Calculated properties

Q: What does DFT (r2SCAN) give for layered hexagonal phase of AlN containing magnesium at 12.5% and titanium at 12.5% of the cation sites, constrained to stay flat (stress-free, one quasi-random Al36Mg6Ti6N48 cell) (remark: not checked against measurements)?
A: The lattice constant a is 3.349 Å and the lattice constant c is 4.184 Å.

Q: What does r2SCAN on HSE06 geometries give for H<sub>i</sub>–V<sub>O</sub> in monoclinic ZrO<sub>2</sub> [P2<sub>1</sub>/c] (charge -2, spin 1/2, on the O site with 4 Zr at a mean 2.21 Å, about C1 symmetry, nucleus: O with 4 Zr at 2.10 to 2.31 Å and 1 H at 2.27 Å, 4.05 Å from the atom with the most spin) (remark: the sign means little, as η is near 1)?
A: The quadrupole coupling eQVzz/h of ¹⁷O is -0.77 MHz.